crystal  symmetry  case  functional  remark  defect formation enthalpy ΔH_f [eV]
ε-W₂C  -  Hᵢ× defect, 27-atom simulation cell, W-rich chemical potentials  r²SCAN  -  0.61
cubic VPtSi  F-43m  Vac_{Si}× defect, 24-atom supercell, referenced to the pure elements  GGA-PBEsol  -  2.48
BaSrNb2O6  P4/mmm  neutral O vacancy (6-fold site), 30-atom cell, from the pure elements  GGA-PBE  -  6.01
trigonal Hf₂TiN₃  P-3m1  V_{N}× defect (site 1 of 4), 48-atom supercell, referenced to the pure elements  LAK  doubtful: it includes the strain energy of another functional's geometry  3.09
orthorhombic Ti₃MoSi₈  C222  V_{Si}× defect (next to 5 Si and 5 Ti), 36-atom supercell, referenced to the pure elements  GGA-PBE  doubtful: it includes the strain energy of another functional's geometry  2.22
rhombohedral Sc₂CSe  R3m  V_{Sc}× defect (7-fold site), 28-atom supercell, referenced to the pure elements  MACE-MPA-0 (machine-learned potential)  -  3.52
Sn2GeSi  R3m  neutral O interstitial, 28-atom cell, from the pure elements  SCAN  doubtful: it includes the strain energy of another functional's geometry  -3.34
monoclinic MgGeO₃  C2/m  Ge_{Mg}× defect, 30-atom supercell, referenced to the pure elements  GGA-PBEsol  -  4.37
CaZnPI  R3m  neutral Zn vacancy, 28-atom cell, from the pure elements  LDA  doubtful: it includes the strain energy of another functional's geometry  2.68
ZrTiN2  P4/mmm  neutral Zr-on-Ti antisite, 32-atom cell, from the pure elements  GGA-PBEsol  -  -0.25
cubic ZrPtSi  F-43m  Cuᵢ× defect, 24-atom supercell, referenced to the pure elements  PET-OMat-S+D3(BJ) (machine-learned potential)  -  1.10
8H-ZnS  P63mc  neutral S vacancy (site 3 of 4), 48-atom cell, S-rich  GGA-PBEsol  -  3.63
monoclinic Ta₃NbO₁₀  Pm  V_{O}× defect (site 3 of 10), 28-atom supercell, referenced to the pure elements  LDA  doubtful: it includes the strain energy of another functional's geometry  6.51
triclinic Y₂Ga₂AlInN₆  P1  V_{N}× defect (site 6 of 6), 36-atom supercell, referenced to the pure elements  GGA-PBE  -  2.56
rhombohedral MgZnO₂  R3m  V_{O}× defect (next to 3 Mg and 1 Zn), 28-atom supercell, referenced to the pure elements  optB88-vdW  doubtful: it includes the strain energy of another functional's geometry  5.80
monoclinic Pb₅Sn₃Se₈  P2/m  V_{Se}× defect (site 3 of 5), 32-atom supercell, referenced to the pure elements  GGA-PBEsol  doubtful  2.24
tetragonal Al₅As₄Sb  I-4m2  V_{Al}× defect (site 2 of 3), 30-atom supercell, referenced to the pure elements  MACE-MPA-0 (machine-learned potential)  -  3.25
wurtzite AlAs  P6₃mc  Alᵢ× defect, 36-atom simulation cell, As-rich chemical potentials  r²SCAN  doubtful: it includes the strain energy of another functional's geometry  4.98
InAlSb2  P-4m2  neutral Al vacancy, 32-atom cell, from the pure elements  GGA-PBE  doubtful: it includes the strain energy of another functional's geometry  1.44
laitakarite (Bi₄Se₃)  R-3m  V_{Bi}× defect (next to 3 Bi and 3 Se), (0001) biaxial strain ε = +0.8%, 28-atom cell, Bi-rich limit  optB88-vdW  doubtful: it includes the strain energy of another functional's geometry  1.11
monoclinic NaSbO₂  C2/c  V_{Na}× defect, 32-atom supercell, referenced to the pure elements  GGA-PBEsol  -  3.13
GaAl3N4  P3m1  neutral Ga-on-Al antisite (site 1 of 3), 32-atom cell, from the pure elements  GGA-PBE  doubtful: it includes the strain energy of another functional's geometry  2.06
trigonal NbMo₃S₅Se₃  P3m1  Se_{S}× defect (site 3 of 5), 36-atom supercell, referenced to the pure elements  PET-MAD-S 1.6 (machine-learned potential)  doubtful: it includes the strain energy of another functional's geometry  0.59
monoclinic GaTe  C2/m  V_{Ga}× defect (site 1 of 3), 36-atom simulation cell, Ga-rich chemical potentials  optB88-vdW  doubtful: it includes the strain energy of another functional's geometry  1.54